Experiment gives DyAlO3 (Pnma) an ordered moment of 8.2 μB (for Dy, 1.5 K).
Q: What does GGA-PBEsol give for dysprosium aluminate in R3̄c?
A: The largest spin moment on one atom is 4.832 μB.

Q: What does rVV10+SOC give for NiGa2S4 in C2/m?
A: The largest spin moment on one atom is 1.169 μB and the largest orbital moment on one atom, in size is 0.094 μB.

Q: What does DD-RSH-CAM give for CaMnSiCO₆ in R3?
A: The largest spin moment on one atom is 4.548 μB.

Task: estimate the HSE result for gadolinium oxyfluoride in P4/nmm.
Answer: largest spin moment on one atom 6.935 μB